compound	method	remark	computed energy gap excluding band tails [eV]
amorphous Se-As-Sb-Si (27 at.% As, 18 at.% Sb and 11 at.% Si, balance Se)	hybrid DFT (HSE06)	a learned potential made the glass	2.02
amorphous Se-As-Sb (24 at.% As and 11.5 at.% Sb, balance Se)	hybrid DFT (HSE06)	a learned potential made the glass	1.98
amorphous Te-Ge-Ga-Se (31 at.% Ge, 13 at.% Ga and 11.2 at.% Se, balance Te)	hybrid DFT (HSE06)	a learned potential made the glass	1.50
amorphous Se-Ge-Te (40 at.% Ge and 19.8 at.% Te, balance Se)	hybrid DFT (HSE06)	a learned potential made the glass	1.65
amorphous Se-Si (17 at.% Si, balance Se)	hybrid DFT (HSE06)	a learned potential made the glass	2.53
amorphous S-As-Se (24 at.% As and 12.9 at.% Se, balance S)	hybrid DFT (HSE06)	a learned potential made the glass	2.78
amorphous GeS₃	hybrid DFT (HSE06)	a learned potential made the glass	3.12
amorphous Ge23S77	hybrid DFT (HSE06)	a learned potential made the glass	3.11